formula, space group, system, method, total magnetic moment of the cell with one extra Se atom relative to the pristine cell [μ_B]
TiZr2C2, "C2/m, #12", interstitial selenium atom (Se_i), DFT-r2SCAN, 0.00